Task: estimate the scalar-relativistic PBE0 result for the Br–In pair (neutral atoms, isolated) (lowest state found, E(AB) − E(A) − E(B)) (remark: not checked against measurements).
Answer: interatomic potential energy U(r) at r = 0.7 Å 848.5 eV, interatomic potential energy U(r) at r = 0.8 Å 519.5 eV, interatomic potential energy U(r) at r = 0.9 Å 317.1 eV, interatomic potential energy U(r) at r = 1 Å 196.7 eV, interatomic potential energy U(r) at r = 1.1 Å 125.0 eV and interatomic potential energy U(r) at r = 1.2 Å 81.10 eV

Task: estimate the scalar-relativistic Hartree-Fock result for the Ne–Ge pair (neutral atoms, isolated) (lowest state found, E(AB) − E(A) − E(B)) (remark: not checked against measurements).
Answer: interatomic potential energy U(r) at r = 0.15 Å 10680.2 eV, interatomic potential energy U(r) at r = 0.2 Å 6136.4 eV, interatomic potential energy U(r) at r = 0.25 Å 3936.1 eV, interatomic potential energy U(r) at r = 0.3 Å 2587.9 eV, interatomic potential energy U(r) at r = 0.35 Å 1750.5 eV and interatomic potential energy U(r) at r = 0.4 Å 1222.7 eV

Task: estimate the scalar-relativistic LDA result for the K–Ba pair (neutral atoms, isolated) (lowest state found, E(AB) − E(A) − E(B)) (remark: not checked against measurements).
Answer: interatomic potential energy U(r) at r = 0.6 Å 1020.6 eV, interatomic potential energy U(r) at r = 0.7 Å 616.8 eV, interatomic potential energy U(r) at r = 0.8 Å 398.2 eV, interatomic potential energy U(r) at r = 0.9 Å 269.7 eV, interatomic potential energy U(r) at r = 1 Å 186.9 eV and interatomic potential energy U(r) at r = 1.1 Å 129.2 eV

Task: estimate the scalar-relativistic r2SCAN result for the H–Mo pair (neutral atoms, isolated) (lowest state found, E(AB) − E(A) − E(B)) (remark: not checked against measurements).
Answer: interatomic potential energy U(r) at r = 0.6 Å 63.32 eV, interatomic potential energy U(r) at r = 0.7 Å 36.81 eV, interatomic potential energy U(r) at r = 0.8 Å 21.68 eV, interatomic potential energy U(r) at r = 0.9 Å 12.61 eV, interatomic potential energy U(r) at r = 1 Å 6.941 eV and interatomic potential energy U(r) at r = 1.1 Å 3.298 eV